DFT results

Na3Cr3SnSe8 (space group R-3m) by r2SCAN -> Cr–Se nearest-neighbor distance 2.57 Å, Sn–Se nearest-neighbor distance 2.69 Å, Na–Se nearest-neighbor distance 2.99 Å
Ca5P9 (space group Fdd2) by r2SCAN -> nearest-neighbour P–P distance 2.18 Å, Ca–P nearest-neighbor distance 2.83 Å
Cs2RbZnF6 (space group Fm-3m) by r2SCAN -> Zn–F nearest-neighbor distance 1.94 Å, Rb–F nearest-neighbor distance 2.64 Å, Cs–F nearest-neighbor distance 3.26 Å
Ta5Te8 (space group C2/m) by r²SCAN+rVV10 -> Ta–Te nearest-neighbor distance 2.72 Å
MoIrZn2 (space group P4mm) by r2SCAN -> nearest-neighbour Zn–Zn distance 2.62 Å, Ir–Zn nearest-neighbor distance 2.65 Å, Mo–Ir nearest-neighbor distance 2.66 Å
CuRuTaO6 (space group Pc) by r²SCAN+U -> Ru–O nearest-neighbor distance 1.90 Å, Ta–O nearest-neighbor distance 1.92 Å, Cu–O nearest-neighbor distance 1.97 Å
K2PuHfO6 (space group Fm-3m) by r²SCAN+U -> Pu–O nearest-neighbor distance 2.07 Å, Hf–O nearest-neighbor distance 2.08 Å, K–O nearest-neighbor distance 2.93 Å
MgCu5In2 (space group P4/mmm) by r2SCAN -> nearest-neighbour Cu–Cu distance 2.62 Å, Cu–In nearest-neighbor distance 2.62 Å, Mg–Cu nearest-neighbor distance 2.73 Å
RbIBr3 (space group Pmmn) by r²SCAN+rVV10 -> I–Br nearest-neighbor distance 2.68 Å, Rb–Br nearest-neighbor distance 3.43 Å
Ca2In4Sn3 (space group C2/m) by r2SCAN -> nearest-neighbour In–In distance 3.12 Å, In–Sn nearest-neighbor distance 3.16 Å, Ca–Sn nearest-neighbor distance 3.24 Å
Sr2PdPtN (space group P4/mmm) by r2SCAN -> Pt–N nearest-neighbor distance 1.90 Å, Sr–N nearest-neighbor distance 2.68 Å, Sr–Pd nearest-neighbor distance 3.29 Å
La2Au3ZnIn4 (space group P-4m2) by r2SCAN -> Au–In nearest-neighbor distance 2.66 Å, Zn–In nearest-neighbor distance 2.72 Å, La–In nearest-neighbor distance 3.48 Å
Lu4PuN5 (space group I4/mmm) by r2SCAN -> Lu–N nearest-neighbor distance 2.32 Å, Pu–N nearest-neighbor distance 2.39 Å
Bi6TaO12 (space group R-3) by r2SCAN -> Ta–O nearest-neighbor distance 1.99 Å, Bi–O nearest-neighbor distance 2.17 Å
SrPtBi (space group I4_1md) by r²SCAN+rVV10 -> Pt–Bi nearest-neighbor distance 2.68 Å, Sr–Pt nearest-neighbor distance 3.44 Å
La2RhPt3P4 (space group P-4m2) by r2SCAN -> Pt–P nearest-neighbor distance 2.41 Å, Rh–P nearest-neighbor distance 2.49 Å, La–P nearest-neighbor distance 3.20 Å
Zr6C3O2N (space group C2/m) by r2SCAN -> Zr–C nearest-neighbor distance 2.26 Å, Zr–N nearest-neighbor distance 2.31 Å, Zr–O nearest-neighbor distance 2.38 Å
CdZnO2 (space group P21) by r2SCAN -> Zn–O nearest-neighbor distance 1.94 Å, Cd–O nearest-neighbor distance 2.27 Å
Ti4V2Zn3C3 (space group C2/c) by r2SCAN -> V–C nearest-neighbor distance 1.99 Å, Ti–C nearest-neighbor distance 2.10 Å, nearest-neighbour Zn–Zn distance 2.61 Å
Eu2SAt2 (space group R-3m) by r²SCAN+rVV10 -> Eu–S nearest-neighbor distance 2.99 Å, Eu–At nearest-neighbor distance 3.28 Å
Mg3Pd2Zn (space group P4/mmm) by r2SCAN -> Mg–Pd nearest-neighbor distance 2.72 Å, Mg–Zn nearest-neighbor distance 2.82 Å
Rb4H2IBr (space group P2/m) by r²SCAN+rVV10 -> Rb–H nearest-neighbor distance 3.06 Å, Rb–Br nearest-neighbor distance 3.43 Å, Rb–I nearest-neighbor distance 3.52 Å
MgVB4 (space group Immm) by r2SCAN -> nearest-neighbour B–B distance 1.72 Å, V–B nearest-neighbor distance 2.38 Å, Mg–B nearest-neighbor distance 2.40 Å
Ag3ZnGa (space group C2/m) by r2SCAN -> nearest-neighbour Ga–Ga distance 2.44 Å, nearest-neighbour Zn–Zn distance 2.58 Å, Ag–Ga nearest-neighbor distance 2.69 Å, Ag–Zn nearest-neighbor distance 2.70 Å